Calculated properties

## Fe4Al3GaGe4 in I4mm
HSE06 results
calculated band gap: 0.00 eV

## CsClF6 in R-3m, +2% axial strain in the [11-20] direction
HISS results
calculated band gap: 5.19 eV

## V4WRu in Cmmm, (001)-plane biaxial strain: -1%
r2SCAN results
calculated band gap: 0.00 eV

## Cd2SeS in P-4m2, 4 + 4 superlattice
PBE0 results
calculated band gap: 2.30 eV

## HfWRuC in P-6m2, lattice fixed to that of TiWRuC
HSE06 results
calculated band gap: 0.00 eV

## TiAuZnAl in Pmmm
r2SCAN+SOC results
calculated band gap: 0.00 eV

## Ga5Al3Sb4As4 in Amm2, +3% uniaxial strain along [100]
HSE06 results
calculated band gap: 0.76 eV

## Cs6H4IBr in C2/m
HSE06 results
calculated band gap: 3.69 eV